First-principles data

Al<sub>2</sub>NP(11-20) slab (R3m, No. 160), 8.6 Å slab by r2SCAN → computed bandgap 1.01 eV
GaAlNP (R3m) by PET-MAD-S 1.6 (machine-learned potential) → mean atomic volume 15.5 Å³/atom
AgCuAl<sub>3</sub>(11-20) slab (P3m1, No. 156), 8.4 Å slab by LDA → work function Φ 4.61 eV
ZrIr<sub>3</sub>, (111)-oriented film, thickness ≈ 9 Å, Al substituted for the outermost Ir by PBEsol → electronic density of states near the Fermi level (within about 0.2 eV) 0.540 states/eV per atom
BiSbBr<sub>6</sub> (R3, No. 146) by r2SCAN+rVV10 → electron effective mass m* 0.67 m_0
K2Au2GeSe4 (Fddd), (010) surface, 7.0 Å film by r2SCAN → VBM depth below vacuum 5.35 eV
LiAg<sub>2</sub>Ge, (110)-oriented film, thickness ≈ 9 Å, Mg substituted for the outermost Ag by PBE → average nearest-neighbor distance ⟨d<sub>NN</sub>⟩ 2.726 Å, thickness d from the bottommost to the topmost atom 7.244 Å, first-neighbor distance from a substitutional site to the film's host atoms 2.754 Å
LiSbSe<sub>2</sub>(010) slab (P2<sub>1</sub>/m, No. 11), 17.2 Å slab by HSE06@PBE (remark: doubtful: the step to a band edge, which was taken from another method's bands, may not hold here) → electron affinity 4.40 eV
NaSnP(11-20) slab (P6<sub>3</sub>mc, No. 186), 3.9 Å slab by PBE → surface energy 0.44 J/m2
In<sub>2</sub>GaAlN<sub>4</sub> (Pm, No. 6), Cd incorporated on the Al sublattice, 1 out of 4 by PBE (remark: doubtful: the moment doesn't fit the electron count, so bands are partly filled on this k-mesh) → computed width of the largest electronic gap close to E<sub>F</sub> 0.530 eV, computed energy of the lowest unoccupied state relative to the highest occupied state 0.000 eV
Al2BAs3 (P3m1), (11-20) surface, 7.7 Å film by PBEsol → electron affinity 4.39 eV
TiFe, (110)-oriented film, thickness ≈ 8 Å, Ru substituted for the outermost Fe by r2SCAN → electronic density of states near the Fermi level (within about 0.2 eV) 0.654 states/eV per atom
Sr<sub>6</sub>SiGeO<sub>2</sub> (Imm2, No. 44), N incorporated on the O sublattice, with 12.5% nitrogen by PBEsol → computed energy of the lowest unoccupied state relative to the highest occupied state 0.000 eV
theta-alumina(100) slab (C2/m, No. 12), 11.5 Å slab by PBEsol → VBM depth below vacuum 6.96 eV
zinc-blende TiC (F-43m), (110) surface, 5.0 Å film by PET-OMAD-S (machine-learned potential) → surface energy 1.97 J/m2 [experiment: TiC (Fm-3m): mean surface energy 1.19 J/m² (polycrystal)]
MgCdZn<sub>2</sub>O<sub>4</sub> (Pm, No. 6), Li incorporated on the Zn sublattice (site 2 of 2), 1 out of 8 by PBE → cell parameter a 5.442 Å, lattice constant b 3.350 Å, lattice parameter c 5.827 Å, average nearest-neighbor distance at the 4-coordinate dopant site 2.002 Å, change in average atomic volume -0.982 %